Simulation summary

Si$_{2}$Cl$_{6}$(ads) → SiCl$_{2}$SiCl$_{3}$(ads) + Cl(ads) on Si-terminated Mo$_{3}$Si(110), PF$_{3}$-precovered at 3.0 nm⁻², surface cell area 1.35 nm²
functional: harmonic transition-state theory on optB88-vdW//rev-vdW-DF2
remark: the same calculation in rev-vdW-DF2 missed its lab check on clean surfaces' barriers; the layer rearranges into a higher form than its reference, and a lower one may exist; any barrier to entering the layer is left out; may be too fast, as any rise to the separated fragments isn't counted
log₁₀ of the reaction probability per gas-surface collision at 300 °C, without blocking by the layer: -2.1